DFT results

With r²SCAN, we obtain for the (10-11) surface of MgNi7Ge4O16 (R-3m) (remark: may be polar) a γ_surf of 1.85 J/m2. With r²SCAN, we obtain for the Sc₂Re₃Al(101̄2) surface (P6₃/mmc) a WF of 3.89 eV. Calculations on the ordered Sn₀.₀₂₅Ge₀.₆₂₅Si₀.₃₅(1 1 0) surface (P4̄) with r²SCAN yield a γ_surf of 1.28 J/m2. With r²SCAN, we obtain for Y2SiO4Te (Pbcm) an elastic shear modulus of 59 GPa and a modulus of elasticity in tension of 151 GPa. With r²SCAN, we obtain for Ac₅Sb₄F₃ (P1̄) an elastic shear modulus of 31 GPa and a modulus of elasticity in tension of 77 GPa. Calculations on K₂CuNiO₄ (Pmn2₁) with r2SCAN+U yield a magnetic moment of 0.00 μB/atom. Calculations on InBrF2 (P42/mnm) with r²SCAN yield a magnetic moment of 0.00 μB/atom. With r²SCAN, we obtain for the CaCu₂ZrO₄(0 0 1) surface (P2/c) an E_vac − E_VBM of 4.57 eV. With HSE06, we obtain for lithium tetrasilicate (Ccc2) a calculated minimum vertical gap between the valence and conduction bands of 7.40 eV. With r²SCAN, we obtain for Sr10Ca2Ga4Al10O32Te (I-4) an elastic shear modulus of 50 GPa and a modulus of elasticity in tension of 127 GPa. With r²SCAN, we obtain for YBiO₃ (Pnma) a ΔE_f of -2.54 eV per atom. Calculations on chalcopyrite copper gallium telluride with HSE06 yield a calculated minimum vertical gap between the valence and conduction bands of 1.39 eV and a calculated E_g^SOC of 1.14 eV. In the lab, CuGaTe2 (I-42d) shows a band gap of 1.23 eV (chalcopyrite). Calculations on Hf3TeSe (I4mm) with PBEsol yield a ΔE_f of -0.80 eV per atom. With r²SCAN, we obtain for TlCoFe₂Te₃ (P2₁/m) a volumetric mass density of 7.61 g/cc, an energy relative to competing phases of 56 meV/atom, a cohesive energy (E_coh) of 3.43 eV per atom and an electronic density of states at the Fermi level N(E_F) of 0.50 per eV per atom. Calculations on Sc₃Hg₂N₂ (R3̄m) with r²SCAN yield a volumetric mass density of 8.44 g/cc, an energy relative to competing phases of 20 meV/atom, a cohesive energy (E_coh) of 4.60 eV per atom and an electronic density of states at the Fermi level N(E_F) of 0.33 per eV per atom. With r²SCAN, we obtain for MgBeH₄ (Pnma) a bulk modulus K of 37 GPa. With PBEsol, we obtain for WRe₄C₃ (P6̄m2) a magnetic moment of 0.00 μB/atom. Calculations on Sr3Ta2O8 (C2/c) with r²SCAN yield a volume of 15.3 A^3/atom. Calculations on Ba₂La₃AsSe₂S₂ (I4/mmm) with r²SCAN yield a volume of 30.3 A^3/atom. Calculations on CaAl₂As₂ (R3̄m) with r2SCAN+rVV10 yield a ΔE_f of -0.82 eV per atom. Calculations on germanium monoselenide (P2₁3) with r2SCAN+rVV10 yield a ΔE_f of -0.18 eV per atom. Experimentally, GeSe (Pnma) has a formation enthalpy of -50.3 kJ/mol, or -0.261 eV/atom (298.15 K, fluorine combustion calorimetry). With HSE06, we obtain for CaRhO₃ (I4/m) (remark: the magnetic order is undecided) a highest magnetic moment on any atom of 0.54 μ_B, a spontaneous magnetization of 0.20 T and an energy gain of the FM state over the most stable alternative spin configuration of -1 meV per magnetic atom. Calculations on the CsNdTe₂(1 0 0) surface (Fd3̄m) with r2SCAN+rVV10 (remark: 4f levels left out) yield a semilocal EA of 3.15 eV and a semi-local DFT ionization potential (IP) of 4.42 eV. With r2SCAN+rVV10, we obtain for RbAg₂NbS₄ (I222) a ΔE_f of -0.83 eV per atom. With r²SCAN, we obtain for YPaSb₂ (P4/nmm) a volume of 30.1 A^3/atom. Calculations on F incorporated on the O sublattice in Zn₂Ge₃O₈ (P4₃32) with a hydrogen-like model (on r2SCAN's band mass) (remark: a hydrogen-like estimate) yield a HSE06 donor transition level of the dopant below the conduction-band minimum of 0.04 eV and a HSE06 depth of the defect's deepest level from the nearer band edge of 0.04 eV. Calculations on Ir4Ga3Ge4 (R-3m) with r²SCAN yield a volume of 16.6 A^3/atom. Calculations on the LaRu₂Si(1 1 0) surface (Cmcm) with RPBE yield an adsorption energy of intact N₂ (RPBE) of -0.80 eV. With r2SCAN+rVV10, we obtain for Zn₃As₂Se₆ (I4̄3m) a ΔE_f of -0.48 eV per atom. Calculations on the Th₂ZrO₆(011̄1) surface (P3̄m1) with r²SCAN yield a γ_surf of 0.85 J/m2. Calculations on the LiSmSi(112̄1) surface (P6̄2m) with RPBE yield a DFT (RPBE) adsorption energy for H* of -0.56 eV, a CO adsorption energy (RPBE) of -1.10 eV and a RPBE adsorption energy of H relative to that of CO of 0.53 eV. With r²SCAN, we obtain for Ti₂₄Sn₁₂O (P6̄2m) (nonmagnetic calculation) a volumetric mass density of 6.47 g/cc, a cohesive energy (E_coh) of 4.64 eV per atom and an electronic density of states at the Fermi level N(E_F) of 0.788 per eV per atom.